First-principles data

[r2SCAN+rVV10 on rev-vdW-DF2 geometries] clean copper (100) surface, ordered monolayer of the thiol C10H5F17S (R-SH → RS* + ½ H2, R = 1H,1H,2H,2H-perfluorodecyl), 3.16 molecules per nm², 1 per cell (remark: this kind of calculation missed its lab check; without the metal adatoms that real thiolates bind; such changes were mostly too negative): WF shift vs. uncoated substrate = 0.14 eV
[optB88-vdW on rev-vdW-DF2 geometries] clean molybdenum (110) surface, ordered monolayer of the carboxylic acid C11H5F17O2 (R-COOH → RCOO* + ½ H2, R = 1H,1H,2H,2H-perfluorodecyl), 2.38 molecules per nm², 1 per cell (remark: this kind of calculation missed its lab check; such changes were mostly too negative; noisy by about 0.05 eV; a carboxylate has bent over, and binds through its carbon too): WF shift vs. uncoated substrate = 0.57 eV
[r2SCAN+rVV10 on rev-vdW-DF2 geometries] bare monoclinic HfO2(-111), ordered monolayer of the amine C6H7N (R-NH2 → RNH2*, R = phenyl), 2.29 molecules per nm², 1 per cell (remark: this kind of calculation missed its lab check; such changes were mostly too negative): work function change upon coating (vacuum level shift, no band bending) = -1.23 eV